| compound | symmetry | case | theory | remark | p-orbital spin population in the atom's PAW sphere [electrons] |
|---|---|---|---|---|---|
| sapphire (alumina) | - | Fe interstitial defect, charge +1, spin 3/2, about Ci symmetry, nucleus: O with 4 Al at 1.88 to 2.04 Å and 1 Fe at 2.06 Å, 2.06 Å from the atom with the most spin, mean of 4 alike | HSE06 | - | 0.026 |
| α-quartz silica | P3₂21 | Ag-for-Si substitution, charge 0, spin 1/2, about C2 symmetry, nucleus: O with 1 Si at 1.65 Å and 1 Ag at 2.05 Å, with the most spin, mean of 2 alike | HSE06 | HSE06, which gave the structure, may spread the hole too far | 0.392 |
| HfO2 | Pca21 | Si on Hf's site, charge -1, spin 1/2, about C1 symmetry, nucleus: O with 3 Hf at 2.08 to 2.14 Å, 2.6 Å from the atom with the most spin | HSE06 | the electron may be partly the host's own | 0.023 |
| β-silicon nitride | - | Au-for-Si substitution, charge +1, spin 1, about C1 symmetry, nucleus: N with 2 Si at 1.69 to 1.70 Å and 1 Au at 2.14 Å, 3.14 Å from the atom with the most spin | HSE06 | - | 0.296 |